First-principles data

With DFT (PBEsol), we obtain for Ru substituting for Co (Ru_Co) in Heusler Co2MnGa in Fm-3m (1 in every 16 substituted) a density of electronic states g(E) within roughly 0.4 eV on either side of the Fermi level of 0.702 states/eV per atom, a spin polarization near the Fermi level of 58.86 %, a total magnetization of the cell of 31.63 μB and a maximum spin magnetic moment on a single atom of 2.667 μB.

With r2SCAN meta-GGA, we obtain for Ti substituting for Bi (Ti_Bi) in LaBiAl2O6 in R3 (1 in every 4 substituted) (remark: doubtful: the run may have ended in a false, metastable or unconverged electronic or spin state) an energy of substitution of -2.77 eV.